Calculated properties

compound  symmetry  method  theoretical density [g/cm³]  energy relative to the most stable decomposition products [meV/atom]  cohesion energy [eV per atom]
Mg<sub>2</sub>RuH<sub>6</sub>  #225  DFT-r2SCAN  3.59  -94  3.04